With RPA+rSE@PBEsol//r²SCAN+rVV10, we obtain for HfCl4 adsorbed on α-cristobalite SiO2(101) with 4.9 NH2 per nm² (coverage 0.61 per nm², intact) (remark: not checked against measurements; the surface is metastable, as it has a lower form) an adsorbate binding energy E_b (more negative = stronger binding) of -1.78 eV.
With r²SCAN+rVV10, we obtain for Mg(EtCp)2 adsorbed on hydroxylated α-Al2O3(0001), with 15.3 bridging OH per nm² (molecular adsorption, coverage 0.73 nm⁻²) (remark: not checked against measurements; partly dissociated, with a bond stretched by over 18%) an adsorbate binding energy E_b (more negative = stronger binding) of -1.22 eV.
With HSE06-D3//r²SCAN+rVV10, we obtain for SiHMe3 adsorbed on bare Si(100), with buckled dimers (p(2×2)) (molecular adsorption, coverage 0.85 nm⁻²) (remark: the same calculation in r2SCAN+rVV10 missed its lab check) an adsorbate binding energy E_b (more negative = stronger binding) of -1.04 eV.
With rev-vdW-DF2//r²SCAN+rVV10, we obtain for SiH₃ on amorphous HfO₂ with 6.7 OH/nm² (molecular adsorption, coverage 0.84 nm⁻²) (remark: not checked against measurements; one small patch, and a learned potential made the glass) an adsorbate binding energy E_b (more negative = stronger binding) of -0.82 eV.
With ωB97M-V//r²SCAN+rVV10, we obtain for HfF₄ on F- and NH-terminated β-Si₃N₄(0001) (6.0 and 6.0 per nm², respectively) (molecular adsorption, coverage 0.67 nm⁻²) (remark: not checked against measurements) an adsorbate binding energy E_b (more negative = stronger binding) of -0.74 eV.
With RPBE//rev-vdW-DF2, we obtain for Ru(chd)(CO)3 adsorbed on Ru(0001) (chd: 1,3-cyclohexadiene) (remark: the same calculation in rev-vdW-DF2 missed its lab check) an adsorption energy ΔE_ads (exothermic negative) of -1.20 eV and an E_f (vs. Ru(s), CH₄(g), H₂O(g), H₂(g)) of 11.79 eV.
Calculations on cyclo[CH(SiH₃)CHCHCHCH] on the (111) face of C54 TiSi₂, Si-terminated with rev-vdW-DF2 (remark: this method missed its lab check; some starts fell apart, so it may be short-lived) yield an adsorption energy ΔE_ads (exothermic negative) of -0.65 eV and a formation energy w.r.t. SiH₄(g) + CH₄(g) + H₂(g) of 5.35 eV.
With r²SCAN+rVV10, we obtain for WF₆ on clean Co(0001) (molecular adsorption, coverage 1.19 nm⁻²) (remark: this method missed its lab check; partly dissociated, with a bond stretched by over 18%) an adsorbate binding energy E_b (more negative = stronger binding) of -0.83 eV.
With RPBE-D3//r²SCAN+rVV10, we obtain for H₂Se on the hydroxylated (001) facet of anatase-phase TiO₂ carrying 4.7 terminal OH groups per nm² (molecular adsorption, coverage 0.78 nm⁻²) (remark: not checked against measurements; the real surface's reconstruction is left out) an adsorbate binding energy E_b (more negative = stronger binding) of -0.42 eV.
With RPBE//rev-vdW-DF2, we obtain for HBr adsorbed on Mo(110) (remark: the same calculation in rev-vdW-DF2 missed its lab check) an adsorption energy ΔE_ads (exothermic negative) of 0.05 eV.
Calculations on SiCl₂I₂(ads) on IrSi(011) (b < a < c setting) with outermost Si layer with rev-vdW-DF2 (remark: this method missed its lab check) yield an adsorption energy ΔE_ads (exothermic negative) of -0.83 eV and a formation energy relative to HCl(g), SiH₄(g), HI(g) and H₂(g) of -3.69 eV.
With RPBE, we obtain for H₂S on clean W(110) (molecular adsorption, coverage 0.88 nm⁻²) (remark: the same calculation in r2SCAN+rVV10 missed its lab check; at best metastable, as a reacted form is lower in r2SCAN+rVV10) an adsorbate binding energy E_b (more negative = stronger binding) of -0.66 eV.